## wurtzite GaN (space group P63mc), Fe–F defect pair (Fe(Ga)–F(N)), charge +1, spin 2, about Cs symmetry, nucleus: Ga with 4 N at 1.91 to 1.96 Å, 3.22 Å from the atom with the most spin, mean of 2 alike
PBEsol on HSE06 geometries results
remark: the isotropic part lacks core polarization
⁶⁹Ga isotropic hyperfine coupling: 19.1 MHz
dipolar hyperfine coupling T(⁶⁹Ga) (A∥ = A_iso + 2T): 1.42 MHz